Simulation summary

## adsorbed BC on the Ni-terminated (100) surface of δ-Ni2Si (axis convention b < a < c)
optB88-vdW//rev-vdW-DF2 results
remark: the same calculation in rev-vdW-DF2 missed its lab check
formation energy E_f with respect to gaseous BH3, CH4 and H2: 1.55 eV

## bare Ru(0001), (cyclopentadienyl)trimethoxohafnium adsorbed on a full inhibitor layer of butanethiol (bound by BuSH → C4H9S* + ½ H2; 5.7 per nm²), 1.57 nm² cell, gas at 10 Pa
transition-state theory on rev-vdW-DF2//r2SCAN+rVV10 results
remark: not checked against measurements; with estimated vibrations
log10(equilibrium coverage) of the molecularly adsorbed species at 250 °C, as a fraction of sites and with reactions neglected: -11.0

## the gas-phase dissociative ionization e⁻ + InMePh → InPh + CH3⁺ + 2 e⁻
B2GP-PLYP-D3(BJ)//ωB97X-D3(BJ) results
remark: not checked against measurements
thermochemical threshold at 0 K: 10.72 eV

## model SiOCH: methylated a-SiO2, 2.8 Si-CH3 nm⁻², 1.4 OH nm⁻², reaction O-H* + SiMe3(OMe) → O-SiMe3* + MeOH (SiMe3(OMe) = methoxytrimethylsilane), 1.45 nm² cell, gas at 10 Pa
transition-state theory on ωB97M-V//r2SCAN+rVV10 results
remark: r2SCAN+rVV10 missed its lab check on sticking probabilities; one patch of a glass that a learned potential made; the slab may have a lower form
log10 of the net turnover frequency in s⁻¹ at 150 °C, neglecting competing reactions: -9.3
log10 of the net turnover frequency in s⁻¹ at 250 °C, neglecting competing reactions: -8.0
log10 of the net turnover frequency in s⁻¹ at 350 °C, neglecting competing reactions: -7.1
log10 of the net turnover frequency in s⁻¹ at 450 °C, neglecting competing reactions: -6.4

## adsorbate-free Si(100) with buckled Si-Si dimers in a p(2×2) arrangement, N atom (in C4H10N; bonded to 2 C, and to Si of the surface) of reacted SiH3(NEt2) (split into SiH3 (on Si) and C4H10N (on Si)), coverage 0.85 per nm²
HSE06 ΔSCF on r2SCAN+rVV10 geometries results
remark: not checked against measurements; other products may be lower
core-level N 1s binding-energy shift (relative to N bonded to 2 C and Si in gaseous SiH3(NEt2)): -1.04 eV

## TiAl (P4/mmm), interstitial C, most stable site, C next to 2 Al and 4 Ti, C taken from diamond
r2SCAN results
remark: not checked against measurements; run without spin, though r2SCAN would give the crystal moments
solution energy E_sol excluding zero-point energy: -0.77 eV

## 4H-silicon carbide, nitrogen–nitrogen complex (N_{i}–N_{i}), 4H polytype, charge -2, Cs symmetry, local vibrational mode: the 3rd highest of 6 found about its light atoms, shared by the defect's N and N
RPBE at r2SCAN's lattice results
remark: further local modes may be missing
harm. freq.: 1023 cm⁻¹

## dissociation of GeHI3 into GeI3 and H in the gas phase
CCSD(T)//ωB97X-D3(BJ) results
remark: not checked against measurements
ΔE_diss(0 K): 3.01 eV